Relaxed structures from a DFT study of CO adsorbed on Mo(110) precovered with 11.6 C per nm²

They can include metastable forms and reference structures, such as a clean host or a free molecule. Learned potentials proposed many of the starting structures, and made any amorphous part.

A slab (C14Mo64O), relaxed in rev-vdW-DF2 with the first 32 atoms held:
79
Lattice="10.9074 0 0 -3.6358 10.2836 0 0 0 22.5" pbc="T T F"
Mo 0 0 6
Mo 2.727 0 6
Mo 5.454 0 6
Mo 8.181 0 6
Mo -0.909 2.571 6
Mo 1.818 2.571 6
Mo 4.545 2.571 6
Mo 7.272 2.571 6
Mo -1.818 5.142 6
Mo 0.909 5.142 6
Mo 3.636 5.142 6
Mo 6.363 5.142 6
Mo -2.727 7.713 6
Mo 0 7.713 6
Mo 2.727 7.713 6
Mo 5.454 7.713 6
Mo 0.909 1.285 8.226
Mo 3.636 1.285 8.226
Mo 6.363 1.285 8.226
Mo 9.089 1.285 8.226
Mo 0 3.856 8.226
Mo 2.727 3.856 8.226
Mo 5.454 3.856 8.226
Mo 8.181 3.856 8.226
Mo -0.909 6.427 8.226
Mo 1.818 6.427 8.226
Mo 4.545 6.427 8.226
Mo 7.272 6.427 8.226
Mo -1.818 8.998 8.226
Mo 0.909 8.998 8.226
Mo 3.636 8.998 8.226
Mo 6.363 8.998 8.226
Mo 5.312 0.072 10.283
Mo 0.061 0.005 10.422
Mo 1.798 2.542 10.435
Mo 6.389 5.164 10.419
Mo -2.669 7.698 10.424
Mo 0.07 7.665 10.417
Mo 2.763 7.777 10.45
Mo 9.958 2.5 10.495
Mo 4.433 2.583 10.524
Mo 0.943 5.083 10.501
Mo 9.071 5.111 10.524
Mo 3.722 5.221 10.481
Mo -0.911 10.258 10.534
Mo 4.53 10.259 10.491
Mo 7.231 2.562 10.568
Mo 5.55 7.743 10.591
C 2.825 9.556 11.711
C -0.393 1.272 12.194
Mo 5.842 1.184 12.626
Mo 2.626 3.764 12.62
Mo -0.536 6.415 12.607
C 7.185 2.774 12.702
Mo 5.562 4.077 12.698
C 8.949 4.939 12.692
C 3.968 5.411 12.672
Mo 7.334 6.422 12.688
Mo 2.319 6.569 12.712
Mo -1.629 8.694 12.664
C 4.281 2.454 12.784
Mo -0.288 3.529 12.795
C 0.973 5.105 12.83
C 5.678 7.7 12.825
Mo 1.103 8.936 12.829
Mo 6.793 9.428 12.753
Mo 2.78 1.052 12.92
Mo 8.64 1.387 13.047
Mo 4.106 9.038 13.082
C 1.535 2.582 13.765
C -2.35 9.974 13.96
Mo 8.009 3.954 14.085
Mo 4.813 6.468 14.104
C 2.946 7.831 14.136
Mo 0.207 1.327 14.286
C 6.433 5.261 14.34
C 9.45 2.571 14.543
C 0.655 9.933 14.512
O 4.176 0.142 15.571

A slab (C14Mo64O), relaxed in rev-vdW-DF2 with the first 32 atoms held:
79
Lattice="10.9074 0 0 -3.6358 10.2836 0 0 0 22.5" pbc="T T F"
Mo 0 0 6
Mo 2.727 0 6
Mo 5.454 0 6
Mo 8.181 0 6
Mo -0.909 2.571 6
Mo 1.818 2.571 6
Mo 4.545 2.571 6
Mo 7.272 2.571 6
Mo -1.818 5.142 6
Mo 0.909 5.142 6
Mo 3.636 5.142 6
Mo 6.363 5.142 6
Mo -2.727 7.713 6
Mo 0 7.713 6
Mo 2.727 7.713 6
Mo 5.454 7.713 6
Mo 0.909 1.285 8.226
Mo 3.636 1.285 8.226
Mo 6.363 1.285 8.226
Mo 9.089 1.285 8.226
Mo 0 3.856 8.226
Mo 2.727 3.856 8.226
Mo 5.454 3.856 8.226
Mo 8.181 3.856 8.226
Mo -0.909 6.427 8.226
Mo 1.818 6.427 8.226
Mo 4.545 6.427 8.226
Mo 7.272 6.427 8.226
Mo -1.818 8.998 8.226
Mo 0.909 8.998 8.226
Mo 3.636 8.998 8.226
Mo 6.363 8.998 8.226
Mo 5.259 0.053 10.301
Mo 7.995 0.046 10.408
Mo 9.947 2.521 10.394
Mo 6.403 5.163 10.445
Mo -2.654 7.684 10.432
Mo 0.092 7.658 10.418
Mo -3.62 10.269 10.438
Mo 1.738 2.493 10.532
Mo 4.465 2.562 10.547
Mo 0.995 5.094 10.484
Mo 9.097 5.112 10.529
Mo 3.752 5.176 10.523
Mo 2.785 7.774 10.473
Mo -0.914 10.22 10.478
Mo 7.236 2.596 10.554
Mo 5.605 7.76 10.715
C 2.818 9.528 11.709
C 5.76 9.81 11.742
Mo 5.959 1.166 12.627
Mo 2.737 3.758 12.644
Mo -0.435 6.415 12.621
Mo -1.548 8.692 12.645
C 1.333 2.195 12.727
C 7.337 2.676 12.738
Mo -0.247 3.59 12.697
C 9.012 4.966 12.661
C 4.092 5.387 12.697
Mo 7.431 6.371 12.733
Mo 2.434 6.535 12.744
Mo 8.965 1.366 12.826
Mo 5.657 4.019 12.75
Mo 2.923 0.96 12.852
C 4.359 2.422 12.911
C 1.089 5.081 12.913
C 5.746 7.585 12.948
Mo 1.237 8.892 12.929
Mo 4.204 8.993 13.034
Mo 6.967 9.285 13.232
C -2.084 10.015 14.04
Mo 8.153 3.893 14.065
Mo 4.883 6.412 14.198
C 3.017 7.801 14.162
Mo 0.388 1.37 14.274
C 9.711 2.635 14.432
C 6.517 5.178 14.364
C 0.956 9.91 14.635
O 4.523 0.145 15.68

A slab (C13Mo64), relaxed in rev-vdW-DF2 with the first 32 atoms held:
77
Lattice="10.9074 0 0 -3.6358 10.2836 0 0 0 22.5" pbc="T T F"
Mo 0 0 6
Mo 2.727 0 6
Mo 5.454 0 6
Mo 8.181 0 6
Mo -0.909 2.571 6
Mo 1.818 2.571 6
Mo 4.545 2.571 6
Mo 7.272 2.571 6
Mo -1.818 5.142 6
Mo 0.909 5.142 6
Mo 3.636 5.142 6
Mo 6.363 5.142 6
Mo -2.727 7.713 6
Mo 0 7.713 6
Mo 2.727 7.713 6
Mo 5.454 7.713 6
Mo 0.909 1.285 8.226
Mo 3.636 1.285 8.226
Mo 6.363 1.285 8.226
Mo 9.089 1.285 8.226
Mo 0 3.856 8.226
Mo 2.727 3.856 8.226
Mo 5.454 3.856 8.226
Mo 8.181 3.856 8.226
Mo -0.909 6.427 8.226
Mo 1.818 6.427 8.226
Mo 4.545 6.427 8.226
Mo 7.272 6.427 8.226
Mo -1.818 8.998 8.226
Mo 0.909 8.998 8.226
Mo 3.636 8.998 8.226
Mo 6.363 8.998 8.226
Mo 5.33 0.064 10.281
Mo 0.05 0.006 10.429
Mo 1.805 2.546 10.437
Mo 6.388 5.16 10.419
Mo -2.675 7.692 10.401
Mo 0.064 7.686 10.411
Mo 9.97 2.505 10.496
Mo 4.45 2.578 10.517
Mo 0.959 5.101 10.514
Mo 9.09 5.112 10.515
Mo 3.716 5.229 10.502
Mo 2.77 7.761 10.469
Mo -0.93 10.271 10.493
Mo 4.517 10.254 10.505
Mo 7.241 2.556 10.566
Mo 5.552 7.739 10.593
C 2.814 9.517 11.755
C -0.353 1.281 12.202
Mo 5.847 1.16 12.613
Mo 2.659 3.774 12.626
Mo -0.513 6.425 12.612
Mo -1.65 8.687 12.626
Mo 0.936 8.941 12.606
C 7.199 2.752 12.707
Mo 5.582 4.071 12.7
C 8.977 4.935 12.679
C 3.991 5.418 12.699
Mo 7.364 6.405 12.675
C 4.299 2.434 12.793
Mo -0.251 3.54 12.793
C 1.009 5.137 12.833
Mo 2.359 6.612 12.82
C 5.7 7.685 12.802
Mo 6.791 9.436 12.774
Mo 2.789 1.032 12.888
Mo 8.663 1.372 13.044
Mo 4.117 9.01 13.117
C 1.568 2.599 13.78
C -2.294 9.993 13.948
Mo 8.047 3.941 14.073
Mo 4.89 6.452 14.119
Mo 0.25 1.333 14.286
C 3.173 7.725 14.295
C 6.5 5.235 14.357
C 9.481 2.556 14.531
